When CdZn3S2Se2 (Amm2) is calculated with MACE-MPA-0 (machine-learned potential), the bulk modulus is 56 GPa.

We ran DFT-PBEsol on Pd3WSe5 (#146) and found that its bulk modulus is 99 GPa.

When Ti2SiSb3 (P-4m2) is calculated with DFT-PBEsol, the bulk modulus is 106 GPa.

When InAl5As3P3 (#156) is calculated with PET-OMAD-S (machine-learned potential), the bulk modulus is 72 GPa.

We ran DFT-PBEsol on ordered ZnSe0.5Te0.5 (#166) and found that its bulk modulus is 72 GPa.

We ran DFT-PBEsol on LaSeCl (#216) and found that its bulk modulus is 59 GPa.

We ran DFT-PBEsol on ScZrTi2Bi2 (I4mm) and found that its bulk modulus is 102 GPa.

We ran hybrid DFT (HSE06) on Ba2Rh (#164) and found that its bulk modulus is 11 GPa.

We ran GFN1-xTB (tight binding) on WMo2S5Te (#156) (remark: doubtful: it relaxed to a cell whose proportions differ from the given one's by over 8%) and found that its bulk modulus is 68 GPa.

We ran optB88-vdW on ordered GaTe0.5Se0.5 (#99) and found that its bulk modulus is 39 GPa.

We ran DFT-PBEsol on Al3Ga2N4P (Imm2) and found that its bulk modulus is 159 GPa.

We ran MACE-MPA-0+D3(BJ) (machine-learned potential) on LuH2Br (#166) and found that its bulk modulus is 42 GPa.

We ran DFT-PBEsol on PdNiIn2 (#225) and found that its bulk modulus is 138 GPa.

We ran DFT-PBEsol on CaNiSi2 (R3m) and found that its bulk modulus is 89 GPa.

When LuTaN2O (Fmm2) is calculated with MACE-MPA-0 (machine-learned potential), the bulk modulus is 135 GPa.

When LiHfPtTl (#216) is calculated with DFT-PBEsol, the bulk modulus is 136 GPa.

We ran Stillinger-Weber (force field) on Cd4Zn3S7 (#160) and found that its bulk modulus is 77 GPa.

When Y3ScPt4 (#123) is calculated with PET-OMat-S (machine-learned potential), the bulk modulus is 115 GPa.

When Hf2WSe4Te2 (#156) is calculated with rVV10, the bulk modulus is 35 GPa.

We ran HISS on Zr5Ta (#189) (remark: doubtful: the cell is unstable against strain in DFT) and found that its bulk modulus is 116 GPa.

When Cd2HgSe2Te (#8) is calculated with DFT-PBEsol, the bulk modulus is 47 GPa.

When Cu2SiS3 (#44) is calculated with DFT-PBEsol, the bulk modulus is 94 GPa.

We ran PET-OMAD-S (machine-learned potential) on CuAg2VTe4 (#111) and found that its bulk modulus is 20 GPa.

When CuAu2SbSe4 (#82) is calculated with DFT-PBEsol, the bulk modulus is 68 GPa.

We ran MACE-MPA-0 (machine-learned potential) on ordered HgSe0.6Te0.4 (#160) and found that its bulk modulus is 38 GPa.

When CsGaPH (#156) is calculated with DFT (LDA), the bulk modulus is 43 GPa.

When ordered Sc0.5In0.5N (#47) is calculated with DFT-PBEsol, the bulk modulus is 196 GPa.

When V3Cr7W2 (#71) is calculated with DFT-PBEsol, the bulk modulus is 267 GPa.

We ran PET-OMat-S (machine-learned potential) on Zr3PtGa5 (#189) and found that its bulk modulus is 114 GPa.

We ran DFT-PBEsol on MnBeZn2O4 (#121) and found that its bulk modulus is 155 GPa.

We ran DFT-PBEsol on Ti4NiAu (#123) and found that its bulk modulus is 152 GPa.

When Sr2Ag2S2Se (#12) is calculated with PET-OMat-S (machine-learned potential), the bulk modulus is 45 GPa.